DFT results

DFT-PBEsol predicts that CaCdCu4O6 [Pmm2] (+3% biaxial strain in the (100) plane, other dimensions held) has a lowest optical-branch frequency at the BZ center (negative for an imaginary mode) of 70.98 cm^-1. DFT-r2SCAN gives AlGa₄N₃O₃ [Pmm2] a mean clamped-ion dielectric constant of 4.074 and an isotropically averaged refractive index n(λ → ∞) of 2.018. HSE06+BSE gives RbO₂Cl [Cmcm] (same cell size and shape as CsO₂Cl) a lowest direct exciton binding energy of 3.634 eV and a lowest optically allowed excitonic transition energy of 3.401 eV. r2SCAN+rVV10 predicts that Ti₂Cu₄Ni₂B [I4/mmm] has a mean atomic volume of 12 Å^3/atom.